Calculated properties

Q: What does r2SCAN+rVV10 give for the reaction In(CH3)2* → InCH3* + CH3(g) (desorption of a radical) at a surface As atom on otherwise adsorbate-free InAs(110) surface (surface supercell of 1.57 nm²)?
A: The length of the In-C bond before it breaks is 2.17 Å.